Simulation summary

PBEsol gives BiCaI$_{6}$K in P312, trigonal (+0.8% biaxial strain parallel to (0001)) a strain-induced change in total energy of 0.395 meV atom⁻¹ and an average in-plane stress (tensile positive) of 0.174 GPa.
PET-OMat-S+D3(BJ) (machine-learned potential) gives Au$_{2}$C$_{2}$N$_{2}$OS in Pm, monoclinic (+1% biaxial strain parallel to (001)) a strain-induced change in total energy of 0.214 meV atom⁻¹ and an average in-plane stress (tensile positive) of 0.192 GPa.
rigid-ion Morse (force field) predicts that O$_{3}$SnSr in Cmcm, orthorhombic ([100] axis strained by +1.6%, remaining dimensions unchanged) has a strain-induced change in total energy of 3.091 meV atom⁻¹ and a uniaxial stress (tension positive) of 4.570 GPa.
r²SCAN gives Br$_{2}$CaCl$_{4}$SbTl in C2, monoclinic (-1.5% [001] uniaxial strain) a strain-induced change in total energy of 0.230 meV atom⁻¹ and a uniaxial stress (tension positive) of -0.147 GPa.
PBEsol predicts that lithium niobate-type MgO$_{3}$Ti ([0001] axis strained by -1.5%, remaining dimensions unchanged) has a strain-induced change in total energy of 2.178 meV atom⁻¹ and a uniaxial stress (tension positive) of -4.151 GPa.
PET-OMat-S (machine-learned potential) gives Co$_{4}$GeMn$_{3}$ in I4/mmm, tetragonal (under biaxial strain of +1.6% in the (100) plane, other dimensions fixed) a strain-induced change in total energy of 8.673 meV atom⁻¹ and an average in-plane stress (tensile positive) of 7.203 GPa.
HSE06 gives L12 Fe$_{3}$Pt in Pm$\bar{3}$m, cubic (+3% biaxial strain parallel to (111)) (remark: doubtful: the cells may be in different spin or electronic states, so their differences needn't come from the stated change) a strain-induced change in total energy of -92.07 meV atom⁻¹ and an average in-plane stress (tensile positive) of -0.887 GPa.
r2SCAN+rVV10 gives F$_{4}$La$_{2}$S$_{2}$Sr in I4/mmm, tetragonal (+1% biaxial strain parallel to (001)) a strain-induced change in total energy of 1.722 meV atom⁻¹ and an average in-plane stress (tensile positive) of 1.522 GPa.